DFT results

We ran HSE06 hybrid DFT on the Ti<sub>3</sub>MoCu<sub>2</sub>(1 1 0) surface (P4/mmm) (8.9 Å film) and found that its density of states within about 0.2 eV of the Fermi level is 0.719 states/eV per atom.
When the Ti<sub>3</sub>Fe<sub>2</sub>Ga(1 1 0) surface (P4/mmm) (6.2 Å film) is calculated with rMS-RPBEl, the density of states within about 0.2 eV of the Fermi level is 0.856 states/eV per atom.
When a sheet of HfSbTe<sub>4</sub> (C2/m) (2 layers) is calculated with optB86b-vdW, the density of states within about 0.2 eV of the Fermi level is 0.402 states/eV per atom.
When a (100) film of La2ScGe2 (about 8 Å thick (on the ordered crystal's own axes), with Ce for the outermost La) is calculated with DFT (PBEsol), the density of states within about 0.2 eV of the Fermi level is 2.464 states/eV per atom, the spin polarisation near the Fermi level is 71.93 % and the largest spin moment on one atom is 0.985 μB.
When the Mg<sub>6</sub>CuZn(1 0 0) surface (I4/mmm) (4.4 Å film) is calculated with r2SCAN meta-GGA, the density of states within about 0.2 eV of the Fermi level is 0.466 states/eV per atom.
When the CaAu<sub>2</sub>Al(11-20) surface (R-3m) (8.9 Å film) is calculated with DFT (PBEsol) (remark: doubtful), the density of states within about 0.2 eV of the Fermi level is 0.605 states/eV per atom.
When the (100) surface of Mo3Al8 (C2/m) (9.0 Å film) is calculated with DFT (PBEsol), the density of states within about 0.2 eV of the Fermi level is 0.602 states/eV per atom.
We ran HISS on the ScZrPSe(11-20) surface (R3m) (5.5 Å film) and found that its density of states within about 0.2 eV of the Fermi level is 0.481 states/eV per atom.